Calculated properties

MnPdP in P31m, neutral P-on-Mn antisite defect, 27-atom host supercell, chemical potentials taken from the elemental phases by GGA-PBEsol → E_f 2.06 eV
Co₅Pt₂Pd in R3m, Ni on the Pt site (site 1 of 2), 25% Ni substitution by GGA-PBEsol → density of states within about 0.4 eV of the Fermi energy 1.062 states/eV per atom, spin polarisation near the Fermi level -62.70 %, M_tot per cell 19.73 Bohr magnetons, maximum site-projected spin moment 1.909 Bohr magnetons
MgScCu₄ in F4̄3m by PET-MAD-S 1.6 (machine-learned potential) → modulus of rigidity (Hill average) 44.04 GPa, Young's modulus (Voigt–Reuss–Hill average) 113.9 GPa, elastic stiffness constant C11 134.5 GPa, elastic stiffness constant C12 70.75 GPa, elastic stiffness constant C44 54.70 GPa, Poisson's ratio νH in the Hill approximation 0.294
MgCu₂SiSe₄ in Pmn2₁, Sn on the Se site (site 1 of 3), 6.25% Sn substitution by HISS (remark: doubtful: this method may have relaxed the cell to another structure than the given one) → theoretical largest energy gap near the Fermi level 1.690 eV, theoretical energy of the lowest unoccupied state relative to the highest occupied state 1.690 eV
TiVN in P3m1 by DFT-LDA → density of states within about 0.4 eV of the Fermi energy 0.582 states/eV per atom
Nb₄Ru in C2/m by HSE (remark: doubtful: it includes the strain energy of another functional's geometry) → heat of formation -0.19 eV per atom
CrF5 in Pbcm, Ta substituting for Cr, 1 in 4 by rVV10 → M_tot per cell 3 Bohr magnetons, maximum site-projected spin moment 0.833 Bohr magnetons
YRh₂Pt in C2/m, Al on the Pt site (site 1 of 2), on 1 of 9 sublattice sites by GGA-PBEsol → density of states within about 0.4 eV of the Fermi energy 0.700 states/eV per atom